Calculated properties

According to PBEsol, the trigonal TiGeCSi(11-20) surface in P3m1 (3.6 Å film) has a mean nearest-neighbour (NN) spacing of 1.994 Å, a vertical distance between the film's topmost and bottommost nuclei of 3.092 Å and a minimum interatomic distance of 1.818 Å.

According to optB88-vdW, Nb substituting for W in WMoO6 in P4cc (1 in 4) (remark: doubtful: the moment doesn't fit the electron count, so bands are partly filled on this k-mesh) has a theoretical HOMO-LUMO gap of 0.000 eV.